Within r2SCAN+rVV10, the reaction Ru(acac)2(CO)2 → Ru(acac)2(CO)* + CO (Ru(acac)2(CO)2 = bis(acetylacetonato)dicarbonylruthenium) at a full inhibitor layer of bis(dimethylamino)dimethylsilane (bound by SiMe2(NMe2)2 + H* → SiC4H12N* + C2H7N; 2.1 per nm²) on OH-terminated amorphous SiO2 (4.1 OH nm⁻²) (simulation cell cross-section 1.45 nm²) (remark: one patch of a glass that a learned potential made; the slab has a lower form) is found to have a reacting Ru-O distance at the transition state of 3.54 Å and a reacting Ru-C distance at the transition state of 2.99 Å.